Simulation summary

When the gas-phase dissociative electron attachment e⁻ + HfCpMe3 → HfMe3 + Cp⁻ is calculated with r2SCAN-D4//ωB97X-D3(BJ) (remark: not checked against measurements), the thermodynamic threshold (T = 0 K) is 2.79 eV.

When one H2 molecule on free-standing graphene with a divacancy whose 4 rim atoms are replaced by O is calculated with transition-state theory on RPBE-D3(0) on r2SCAN+rVV10 geometries (remark: not checked against measurements; rough, by a factor of ten or more; no tunnelling), the base-10 logarithm of the membrane-crossing rate per opening in s⁻¹ from the gas phase at 1 bar and 25 °C is -33.1 and the base-10 logarithm of the membrane-crossing rate per opening in s⁻¹ from the gas phase at 1 bar and 400 °C is -11.0.

We ran r2SCAN-D4//ωB97X-D3(BJ) on O-atom loss on electron ionization of gaseous SO3 (products: SO2⁺ + O + 2 e⁻) (remark: not checked against measurements) and found that its thermodynamic threshold (T = 0 K) is 15.74 eV.

When the splitting of adsorbed Ta(NH3)Br5 into adsorbed Ta(NH2)Br5 and one hydrogen adatom on the nitrogen-terminated (10-11) plane of epsilon-phase TaN is calculated with rev-vdW-DF2 (remark: this method missed its lab check), the activation barrier relative to the adsorbed reactant is 0.34 eV.

When the reaction Hf(OCH3)2* + F* + CH3OH(g) → Hf(OCH3)3* + HF(g) at a top Hf atom (originally bonded to already come out onto the surface, 6.3 Å from its site, and has 6 F) on F-covered monoclinic HfO2(-111), 18.3 F atoms/nm² (reconstructed surface, 1.31 nm² cell) is calculated with RPBE//r2SCAN+rVV10 (remark: not checked against measurements; includes a rearrangement of the surface; the surface has many rebuilt forms, and lower ones may exist; the surface is metastable, as it has a lower form), the ΔE of ligand uptake is 0.44 eV.

When the aqueous cleavage of the Si-O bond of Si(C2H5)(OH)2-OSiH3 (a cluster model of a low-k film or a silane's monolayer) by acid hydrolysis with H3O⁺ (3 extra explicit H2O, [etchant] = 1 M, associative pathway) is calculated with ωB97M-V/SMD//B3LYP-D4 (remark: this method missed its lab check; the change with temperature is unreliable; probably too high, as the hydronium must stay beside the bond), the Gibbs free energy barrier at 80 °C (largest rise from the reactants or any preceding minimum) is 102.4 kJ/mol, the log10 of the Eyring rate constant per bond (s⁻¹) at 80 °C and 1 M etchant is -2.3, the Gibbs free energy barrier at 160 °C (largest rise from the reactants or any preceding minimum) is 118.9 kJ/mol and the log10 of the Eyring rate constant per bond (s⁻¹) at 160 °C and 1 M etchant is -1.4.

We ran ωB97M-V/SMD//B3LYP-D4 on the Si-O bond-breaking step in the wet etch of Si(OH)3-OGa(OH)2(H2O) (cluster model of Ga silicate) by aqueous F⁻ (3 extra explicit H2O, [etchant] = 1 M, associative pathway) (remark: this method missed its lab check; a lower path may exist; the metal has fewer neighbors than in many solids, so may react far more easily than its film; the metal may hold too few waters; forms with a further bridge, which can be much lower, were left out) and found that its Gibbs free energy barrier at 25 °C (largest rise from the reactants or any preceding minimum) is 68.6 kJ/mol and its log10 of the Eyring rate constant per bond (s⁻¹) at 25 °C and 1 M etchant is 0.8.

When the band of the umbrella of CH3 bonded to Si (one mode per cell) at the reacting site after the step SiH3CH3(g) → SiH2CH3* + H* (at the two atoms of one dimer (bare Si and bare Si)) on clean Si(001)-2×1 (2.4 nm² cell) is calculated with PBEsol (remark: not checked against measurements; the product may have lower forms), the surface-normal component of the infrared intensity per cell is 2.2 km/mol.

We ran ωB97M-V//ωB97X-D3(BJ) on the gas-phase dissociative electron attachment e⁻ + SiMe2(SiMe3) → SiMe2 + SiMe3⁻ (remark: not checked against measurements) and found that its thermodynamic threshold (T = 0 K) is 1.34 eV.

We ran vdW-DF2 on SiH2I2/Mo(110), clean surface (coverage 0.89 per nm², reacted: split into Si (on Mo), 2 × H (on Mo) and 2 × I (on Mo), 2 Si-H and 2 I-Si bonds opened) (remark: the same calculation in r2SCAN+rVV10 missed its lab check) and found that its reactive adsorption energy E_ads vs. gas-phase adsorbate (more negative = stronger binding) is -5.01 eV.

We ran r2SCAN-D4//ωB97X-D3(BJ) on the gas-phase dissociative electron attachment e⁻ + SnF2Br → SnFBr + F⁻ (remark: not checked against measurements) and found that its thermodynamic threshold (T = 0 K) is -0.28 eV.

We ran CCSD(T)//ωB97X-D3(BJ) on the gas-phase dissociation AsH2(OtBu) → AsH2 + OtBu (remark: not checked against measurements) and found that its BDE(0 K) is 2.87 eV.